monoclinic Ca2RuF8 (C2/m) / HSE06 / theoretical direct band gap 2.92 eV
Fe3Al (I4/mmm) / r2SCAN / reflectivity at 450 nm 52 % / reflectivity at 550 nm 53 % / reflectivity at 633 nm 57 % / reflectivity at 650 nm 57 %
ScPdZn3 (Pm-3m) / r2SCAN / shear modulus G 46.2 GPa / elastic modulus 121 GPa / Poisson's ratio 0.31 / volumetric mass density 7.18 g cm⁻³ / bulk modulus under hydrostatic loading 107 GPa / universal anisotropic index 2.0
triclinic C4H6N2O4S (P-1) / r2SCAN+rVV10 / shortest H–O bond length 1.02 Å / shortest H–N bond length 1.06 Å / shortest C–H bond length 1.08 Å / shortest C–N bond length 1.33 Å / shortest O–S bond length 1.45 Å
trigonal Sc3Cu8Ag (P3m1) / r2SCAN / maximum ρλ over the transport axes 22.7 ×10⁻¹⁶ Ω m²
Tl3U3VS8 (R-3m) / r2SCAN+rVV10 / volume magnetization μ_0M 0.29 T / spin polarization ratio at the Fermi level 100 %
AgInHfTe3 (Cmcm) / r2SCAN+rVV10 shifted to the HSE06 gap / real part of the refractive index for E ∥ a at 589 nm 4.09 / RI at 589 nm (along b) 4.33 / refractive index at 589 nm for light polarized along c 4.86
monoclinic P11H3 (Cm) / r2SCAN+rVV10 / energy above the ground-state hull 35 meV/atom / cohesive energy 3.26 eV per atom / volumetric mass density 2.14 g cm⁻³
Sr4Co3C5 (P-1) / r2SCAN / stiffness matrix element C24 2.0 GPa / stiffness matrix element C25 -0.6 GPa / stiffness matrix element C26 3.3 GPa / stiffness matrix element C34 15.4 GPa / stiffness matrix element C35 0.6 GPa / stiffness matrix element C36 -2.2 GPa
Hf2Nb2Ru (I4/mmm) / r2SCAN / mean Bader effective charge Q_B of Hf 1.16 e / mean Bader effective charge Q_B of Nb -0.29 e / mean Bader effective charge Q_B of Ru -1.74 e
triclinic C12H8N2O9P2VZn2 (P-1) / r2SCAN+rVV10 / in-plane effective electron mass m*_e,∥ 4.5 mₑ / DOS effective mass m_d* of the conduction band 5.9 mₑ / effective conduction band density of states (300 K) 3.6e+20 cm^-3 / CB1–CB2 separation within the CBM spin channel 0.13 eV / ΔE from CBM to opposite-spin CBM 0.00 eV / density of states effective mass of holes 14 mₑ
Ca2AgZn2P3 (P63/mmc) / r2SCAN / zinc electric field gradient (V_zz) -0.63 ×10²¹ V/m² / Zn-site field-gradient asymmetry parameter 0.00 / absolute value of eQV_zz/h at the zinc nucleus 1.85 MHz / Zn NQR frequency ν_NQR (highest line) 0.556 MHz
trigonal AcMgOsO6 (P312) / r2SCAN / largest spin magnetic moment in an atom-centered sphere 0.43 μ_B
tetragonal La2Pt3ZnAl4 (P-4m2) / r2SCAN / L* 79 / color coordinate a* 2 / CIELAB b* 5 / C*_ab 5
triclinic Cu2Mg(PO4)2 (P1) / r2SCAN shifted to the HSE06 gap / direct optical absorption onset E_onset at 1 μm⁻¹ 3.98 eV / theoretical blueshift of the absorption onset from the bandgap 0.03 eV / direct optical absorption onset E_onset at 10 μm⁻¹ 4.28 eV / optical absorption coefficient for vertical transitions at a wavelength of 589 nm 0.00 per μm / photovoltaic efficiency limit of a 0.5 μm film from direct optical transitions 0.0 %
monoclinic Cs2CeCl8 (C2/m) / r2SCAN+rVV10 / Cs 5p orbital occupancy per atom 6.0 / cesium 5p band centre (filled states only, valence band top at zero) -5.98 eV / Ce 5d orbital occupancy per atom 2.0 / Ce 4f orbital occupancy per atom 1.0 / cerium 4f band centre (filled states only, valence band top at zero) -0.75 eV / Cl 3p orbital occupancy per atom 5.4
rhombohedral ordered BiSb0.5As0.5 (R3m) / r2SCAN+rVV10 / volume-normalized absorption cross section of a small nanosphere in water (400–700 nm) 6.8 μm²/μm³ / volume-normalized absorption cross section of a small nanosphere in water (700–1350 nm) 2.7 μm²/μm³
Ca2B5 (C2/c) / r2SCAN / E_f -0.40 eV per atom
hexagonal CaPt6CuB2 (P6/mmm) / r2SCAN / imaginary part of the interband dielectric function at 3 eV 11 / imaginary part of the interband dielectric function at 5 eV 6.2
tetragonal Sc2RuAg3 (P4/mmm) / r2SCAN / Sc 3d PDOS at E_F (states/eV/Sc atom) 0.36 / Ru 4d PDOS at E_F (states/eV/Ru atom) 0.23 / Ag 4d PDOS at E_F (states/eV/Ag atom) 0.034
orthorhombic EuInCl3 (Cmcm) / r2SCAN+rVV10 / Eu 5d orbital occupancy per atom 0.9 / europium 5d band centre (filled states only, valence band top at zero) -5.70 eV / Eu 4f orbital occupancy per atom 7.0 / europium 4f band centre (filled states only, valence band top at zero) -0.12 eV / In 5s orbital occupancy per atom 1.9 / indium 5s band centre (filled states only, valence band top at zero) -4.61 eV
triclinic YMo16O44 (P1) / r2SCAN+U / magnetization M 0.02 μB/atom
orthorhombic W2Ir3B5 (Imm2) / r2SCAN / maximum ρλ over the transport axes 20.2 ×10⁻¹⁶ Ω m²
ScNi2Al (Fm-3m) / r2SCAN / Sc 3d orbital occupancy per atom 2.0 / scandium 3d band centre (filled states only, Fermi level at zero) -2.55 eV / Ni 3d orbital occupancy per atom 8.9 / nickel 3d band centre (filled states only, Fermi level at zero) -2.11 eV / Al 3p orbital occupancy per atom 2.6 / aluminum 3p band centre (filled states only, Fermi level at zero) -3.16 eV